Calculated properties

Task: estimate the RPBE result for interstitial F at the Σ3 (111)[1-10] symmetric tilt grain boundary in CsCl-type RhAl (one solute atom per 0.61 nm²) (remark: not checked against measurements).
Answer: energy of the solute at its most stable segregation site minus that at an interstitial site in bulk RhAl -1.98 eV

Q: What does rev-vdW-DF2 give for an ordered monolayer of the silanetriol C18H40O3Si (O-H* + R-Si(OH)3 → O-Si(OH)2R* + H2O, R = octadecyl) on β-Si3N4(0001) with OH at 6.0 × 10¹⁴ cm⁻² and NH at 6.0 × 10¹⁴ cm⁻² (grafting density 2 molecules/nm², 1 per simulation cell) (remark: this kind of calculation missed its lab check; such tilts were far too large; the silanes aren't cross-linked)?
A: The polar angle of the tail axis measured from the substrate normal is 69 °.

Task: estimate the ωB97M-V//r²SCAN+rVV10 result for the etch step (*O)3SiF + HF(g) → (*O)2SiF2 + *OH (HF breaking the Si-O back bond) on amorphous SiO2 with a surface OH concentration of 4.1 × 10¹⁴ cm⁻² (initial bond lengths at one Si site: Si–F 1.59 Å, Si–O 1.60, 1.63, 1.63 Å, cell area 1.45 nm²) (remark: not checked against measurements; one patch of a glass that a learned potential made; one site of one small amorphous model; the reference surface relaxed to a lower form; the surface is metastable, as it has a lower form).
Answer: initial-state adsorption energy E_ads (negative values indicate binding) -0.50 eV, energy of the product relative to the separated reactants -1.06 eV and ΔE_rxn (separated reactants → product, most favourable site found) -1.61 eV

Task: estimate the ωB97X-D3(BJ) result for gaseous Nb(NtBu)(OH)2 (name: (tert-butylimido)dihydroxoniobium).
Answer: q_Hirshfeld(Nb) 0.75 e, Hirshfeld partial charge of the tert-butylimido (NtBu) ligand -0.30 e, net charge of each hydroxo group from Hirshfeld population analysis -0.23 e, integrated spin density on the Nb atom (Hirshfeld partitioning) 0.98, Hirshfeld spin population of the tert-butylimido group 0.00 and Hirshfeld spin per OH ligand 0.01

Task: estimate the rev-vdW-DF2 result for an adlayer of SiCl on Si-terminated C49-TiSi2(021) (axes a < c < b) (1.36 nm² cell).
Answer: work function for an areal density of 0.7 adsorbates per nm² 5.01 eV, q_Bader per adsorbate (average, 0.7 nm⁻²) -0.27 e, work function for an areal density of 3.7 adsorbates per nm² 5.20 eV, q_Bader per adsorbate (average, 3.7 nm⁻²) -0.25 e, work function for an areal density of 7.4 adsorbates per nm² 5.45 eV and q_Bader per adsorbate (average, 7.4 nm⁻²) -0.14 e

Task: estimate the scalar-relativistic r²SCAN result for a neutral Na atom interacting with a neutral W atom in vacuum (lowest state found, φ defined by V(r) = (Z_1Z_2e²/4πε_0r)φ(r)) (remark: not checked against measurements).
Answer: Coulomb screening factor for atoms 0.25 Å apart 0.166, Coulomb screening factor for atoms 0.3 Å apart 0.127, Coulomb screening factor for atoms 0.35 Å apart 0.0983, Coulomb screening factor for atoms 0.4 Å apart 0.0778, Coulomb screening factor for atoms 0.45 Å apart 0.0625 and Coulomb screening factor for atoms 0.5 Å apart 0.0505

Task: estimate the r²SCAN with semicore states result for a Ga atom (bonded to 4 O at 1.83 to 1.91 Å) in a-In–Ga–Zn–O with cation ratio In:Ga:Zn = 1:3:2 (sample 1, generated by quenching, no defect introduced) (remark: such values missed their lab check; a learned potential made the glass).
Answer: ⁷¹Ga C_Q -16.9 MHz

Task: estimate the HSE06 on r²SCAN geometries result for a hydroxyl's H at interstitial H (charge +1) in amorphous-phase In2O3 (remark: such values missed their lab check, which had only other elements; a learned potential made the glass; some sites aren't minima in HSE06; some sites include a lasting rearrangement of the glass).
Answer: arithmetic mean of the ²H C_Q magnitudes at 16 sites 0.240 MHz, minimum magnitude of the ²H quadrupolar coupling constant C_Q over 16 sites 0.107 MHz, maximum magnitude of the ²H quadrupolar coupling constant C_Q over 16 sites 0.299 MHz, 1σ scatter of absolute ²H C_Q values over 16 sites 0.050 MHz, size of the quadrupole coupling C_Q of ²H (mean over the 4 sites where its O is bonded to 2 In) 0.235 MHz and size of the quadrupole coupling C_Q of ²H (mean over the 11 sites where its O is bonded to 3 In) 0.238 MHz

Task: estimate the rev-vdW-DF2 result for an ordered monolayer of the amine C6H7N (R-NH2 → RNH2*, R = phenyl) on bare TiN(100) (4.48 molecules per nm², 2 per cell).
Answer: mean count of surface attachment bonds 1 per molecule and average distance from the adsorbate's N to the surface Ti atoms it is bonded to 2.42 Å

Task: estimate the HSE06 ΔSCF on r²SCAN+rVV10 geometries result for an Al atom (bonded to Cl, and to O of the surface) of intact adsorbed AlCl on hydroxyl-covered (0001) face of alpha-Al2O3 bearing 15.3 bridged OH groups per square nanometre (adsorption density 0.73 nm⁻²) (remark: its lab check passed, but had no case like this; partly dissociated, with a bond stretched by over 18%; its calibration, in a metal, may not carry over).
Answer: Al 2p3/2 XPS binding energy referred to the vacuum level of the surface before adsorption and calibrated to a single measured peak 77.58 eV

Q: What does PBE0-D3(BJ)/SMD//B3LYP-D4 give for the aqueous cleavage of the Ta-N bond of TaO(OH)2-NHTaO(OH)2 (a cluster model of the oxidised surface of a nitride of Ta) by HF2⁻ (3 further explicit waters, etchant at 1 mol/L, a path on which the metal first binds the new group) (remark: this method missed its lab check; the metal has fewer neighbors than in many solids, so may react far more easily than its film; the metal may hold too few waters; ωB97M-V's barriers on metals are below measured ones; forms with a further bridge, which can be much lower, were left out)?
A: The activation free energy at 25 °C (largest rise from the reactants or any earlier minimum) is 37.2 kJ/mol and the log10(k_Eyring/s⁻¹) per bond at 25 °C with 1 mol/L etchant is 6.3.

Task: estimate the rev-vdW-DF2//r²SCAN+rVV10 result for the reaction In* + 3 F* + SiI4(g) → In vacancy + InF2I(g) + SiFI3(g) at a top In atom (originally bonded to 6 F) on InF3(01-12) (1.17 nm² cell) (remark: r2SCAN+rVV10 missed its lab check on which materials etch).
Answer: ΔE_overall per atom removed 2.78 eV